{"compound": "cubic K2SiCl6", "space_group": "Fm-3m", "method": "r²SCAN+rVV10", "calculated band gap Eg [eV]": 3.41}